Simulation summary

PBE predicts that monoclinic Mn$_{2}$NbP$_{12}$ [C2/c] has a magnetic moment per atom of 0.04 μ_B/atom. PET-MAD-S 1.6 (machine-learned potential) predicts that orthorhombic Al$_{4}$Mo$_{3}$Ti$_{3}$ [Amm2] (remark: without LO-TO splitting) has a highest Γ-point phonon frequency of 515 cm-1.